First-principles data

Na2Cu2ThTe4 (space group C2/m) / r2SCAN / density ρ: 5.93 g/cm³ / energy relative to competing phases: 36 meV/atom / E_coh: 3.68 eV/atom
Sr16Cu7FeO28 (space group P1) / HSE06 / density ρ: 5.39 g/cm³ / energy relative to competing phases: 32 meV/atom
PbP7 (space group No. 14) / r2SCAN / density ρ: 3.90 g/cm³ / E_coh: 3.36 eV/atom
B2 ScCo / r2SCAN / density ρ: 5.59 g/cm³ / energy relative to competing phases: -79 meV/atom / E_coh: 4.66 eV/atom / density of states at the Fermi energy: 0.29 per eV per atom
Mn3As (space group No. 63) / r2SCAN / density ρ: 6.51 g/cm³ / energy relative to competing phases: -2 meV/atom / E_coh: 3.41 eV/atom / density of states at the Fermi energy: 0.57 per eV per atom
BaAl2Te4 (space group P4/nbm) / r2SCAN+rVV10 / density ρ: 4.75 g/cm³ / energy relative to competing phases: -70 meV/atom / E_coh: 3.88 eV/atom
CuTe8S7O32 (space group No. 1) / r2SCAN / density ρ: 4.01 g/cm³ / energy relative to competing phases: 131 meV/atom / E_coh: 3.82 eV/atom
Lu12CoTa3O28 (space group No. 5) / PBE0 / density ρ: 9.44 g/cm³ / energy relative to competing phases: 47 meV/atom
lithium scandium tungstate (space group No. 15) / r2SCAN / density ρ: 6.69 g/cm³ / energy relative to competing phases: -32 meV/atom / E_coh: 6.39 eV/atom
lithium scandate (space group No. 141) / r2SCAN / density ρ: 3.42 g/cm³ / energy relative to competing phases: -67 meV/atom
Cs24Pr7WO24 (space group No. 8) / r2SCAN0 / density ρ: 5.02 g/cm³ / energy relative to competing phases: 134 meV/atom
Ag2ZnIn2S5 (space group No. 20) / r2SCAN / density ρ: 4.74 g/cm³ / energy relative to competing phases: 14 meV/atom / E_coh: 3.32 eV/atom
HfTiInC (space group P-3m1) / r2SCAN / density ρ: 8.97 g/cm³ / energy relative to competing phases: 24 meV/atom / E_coh: 6.05 eV/atom / density of states at the Fermi energy: 0.27 per eV per atom
SrMg2 Laves phase / r2SCAN / density ρ: 2.41 g/cm³ / energy relative to competing phases: -39 meV/atom / E_coh: 1.85 eV/atom / density of states at the Fermi energy: 0.67 per eV per atom
YGa (space group R-3m) / r2SCAN+rVV10 / density ρ: 5.24 g/cm³ / E_coh: 4.18 eV/atom / density of states at the Fermi energy: 0.628 per eV per atom
Cd2TeBr3 (space group No. 14) / r2SCAN+D4 / density ρ: 5.16 g/cm³ / energy relative to competing phases: 53 meV/atom
DyHg2Sn (space group No. 123) / r2SCAN / density ρ: 11.90 g/cm³ / energy relative to competing phases: -4 meV/atom / density of states at the Fermi energy: 0.35 per eV per atom
UNbC2 (space group No. 166) / r2SCAN / density ρ: 11.30 g/cm³ / energy relative to competing phases: -72 meV/atom / E_coh: 7.33 eV/atom / density of states at the Fermi energy: 0.73 per eV per atom
Sr7Au5 (space group No. 12) / r2SCAN / density ρ: 6.54 g/cm³ / energy relative to competing phases: 19 meV/atom / E_coh: 3.17 eV/atom / density of states at the Fermi energy: 0.64 per eV per atom
TlIn2GaTe4 (space group No. 23) / r2SCAN+rVV10 / density ρ: 6.70 g/cm³ / energy relative to competing phases: 45 meV/atom / E_coh: 2.99 eV/atom
Y6Co2Ga (space group No. 71) / r2SCAN / density ρ: 5.35 g/cm³ / energy relative to competing phases: 19 meV/atom / E_coh: 4.33 eV/atom / density of states at the Fermi energy: 0.65 per eV per atom
Mg31VO32 (space group No. 221) / r2SCAN0 / density ρ: 3.74 g/cm³ / energy relative to competing phases: 2 meV/atom
CsNaSn (space group No. 164) / r2SCAN+rVV10 / density ρ: 2.87 g/cm³ / energy relative to competing phases: 65 meV/atom / E_coh: 2.02 eV/atom / density of states at the Fermi energy: 0.22 per eV per atom
Fe5CoGa6 (space group No. 10) / r2SCAN / density ρ: 8.20 g/cm³ / energy relative to competing phases: 64 meV/atom / E_coh: 3.84 eV/atom / density of states at the Fermi energy: 0.22 per eV per atom
FeGaAl (space group No. 47) / r2SCAN / density ρ: 5.46 g/cm³ / energy relative to competing phases: 12 meV/atom / E_coh: 3.87 eV/atom / density of states at the Fermi energy: 0.09 per eV per atom
U2NiSb4 (space group No. 115) / r2SCAN+rVV10 / density ρ: 9.84 g/cm³ / energy relative to competing phases: -45 meV/atom / E_coh: 4.59 eV/atom / density of states at the Fermi energy: 0.49 per eV per atom
Zr4SiC2 (space group No. 194) / r2SCAN / density ρ: 5.92 g/cm³ / energy relative to competing phases: 178 meV/atom / E_coh: 6.86 eV/atom / density of states at the Fermi energy: 0.43 per eV per atom
TlLaTe2 (space group No. 166) / r2SCAN+rVV10 / density ρ: 6.63 g/cm³ / energy relative to competing phases: -5 meV/atom / E_coh: 4.20 eV/atom
YNiGa3Ge (space group I4mm) / r2SCAN+rVV10 / density ρ: 6.94 g/cm³ / energy relative to competing phases: 23 meV/atom / E_coh: 4.28 eV/atom / density of states at the Fermi energy: 0.35 per eV per atom
Gd3Ni2Si2N3 (space group No. 139) / r2SCAN / density ρ: 8.04 g/cm³ / energy relative to competing phases: 8 meV/atom / E_coh: 5.82 eV/atom / density of states at the Fermi energy: 0.27 per eV per atom
Sc2SiSe (space group No. 63) / r2SCAN+rVV10 / density ρ: 4.30 g/cm³ / energy relative to competing phases: 0 meV/atom / E_coh: 5.38 eV/atom / density of states at the Fermi energy: 0.44 per eV per atom
NaTi4Te8 (space group No. 166) / r2SCAN+rVV10 / density ρ: 5.35 g/cm³ / energy relative to competing phases: 17 meV/atom / E_coh: 4.00 eV/atom / density of states at the Fermi energy: 0.44 per eV per atom